Calculated properties

Within rev-vdW-DF2, Ti3Ru4Cu [R-3m] (lattice fixed to that of Ti3Ru4Al) is found to have a DOS within ~0.2 eV of EF of 0.709 states/eV per atom.
ScTi5 [P-62m] (lattice fixed to that of ScZr5) was studied in LDA, where its DOS within ~0.2 eV of EF equals 1.782 states/eV per atom.
CGe2Si5 [P3m1] was studied in OFR2, where its DOS within ~0.2 eV of EF equals 0.067 states/eV per atom.
hexagonal titanium diboride (uniaxial strain ε = -0.75% along [11-20]) was studied in GGA-PBEsol, where its DOS within ~0.2 eV of EF equals 0.129 states/eV per atom, its elastic strain energy equals 0.970 meV atom⁻¹ and its longitudinal stress in uniaxial tension (+) or compression (−) equals -4.967 GPa.